Simulation summary

MgGaInO$_{4}$ (No. 160) by DFT-LDA -> mean atomic volume 11.5 A^3/atom
RbCrSnSe4 (P1), P1 order with 67% unlike pairs by r2SCAN meta-GGA -> computed bandgap energy 0.58 eV
Au7Al3 (C2/m) by PET-MAD-S 1.6 (machine-learned potential) -> lowest optical-branch frequency at the BZ center (negative for an imaginary mode) 21.95 cm^-1
Ru$_{8}$W (No. 139), +3% shear strain between [001] and [110] by HSE06 hybrid DFT -> DOS near E$_{F}$ (about ±0.2 eV) 0.832 states/eV per atom, E$_{strained}$ − E$_{unstrained}$ 9.300 meV per atom, shear stress 7.374 GPa
CrCuTe$_{2}$ (No. 166), at 6 GPa by HSE06 hybrid DFT (remark: doubtful: it relaxed to a cell whose proportions differ from the given one's by over 8%) -> computed bandgap energy 0.00 eV
Pd$_{6}$TiY (No. 25), on the lattice of YTiAu6 by HSE06 hybrid DFT -> computed bandgap energy 0.00 eV
CuW$_{2}$Ta (No. 225) by HSE06 hybrid DFT -> DOS near E$_{F}$ (about ±0.2 eV) 0.482 states/eV per atom
Pd5CuCd4 (P4/mmm) by r2SCAN meta-GGA -> mean atomic volume 16.3 A^3/atom
Co3CuSn4 (P3m1) by MS-B86bl -> total magnetic moment per atom 0.61 Bohr magnetons per atom
Nb$_{2}$CoCa$_{3}$O$_{9}$ (No. 164) by AM05 -> DOS near E$_{F}$ (about ±0.4 eV) 0.236 states/eV per atom, spin polarization ratio near the Fermi energy -72.87 %, maximum site-projected spin moment 2.536 μB
ZnMgSSe (No. 10) by r2SCAN meta-GGA -> crystal density 4.560 g/cm3, mean nearest-neighbour distance 2.608 Å, a-axis lattice constant 6.454 Å, lattice parameter b 3.721 Å, lattice parameter c 6.459 Å, β (conventional cell) 109.6 deg
Zn$_{4}$HgSSe$_{4}$ (No. 160) by PET-MAD-S 1.6 (machine-learned potential) -> mean atomic volume 23.3 A^3/atom